First-principles data

Within MS2, AlInLi2O16W4 (C2) (remark: doubtful: it includes the strain energy of another functional's geometry) is found to have a ΔE_mix vs. P2 LiAlW2O8 and P2 LiInW2O8 of 13.04 meV atom⁻¹.